Simulation summary

BEEF-vdW gives the (100) surface of WCoPt2 (space group I4/mmm) (5.7 Å film) a maximum local spin moment of 1.796 Bohr magnetons. BEEF-vdW predicts that a neutral Ni-on-Li antisite in NiLiF3 (space group R-3) (40-atom host supercell, chemical potentials taken from the elemental phases) (remark: doubtful: it includes the strain energy of another functional's geometry) has a formation energy of 5.26 eV.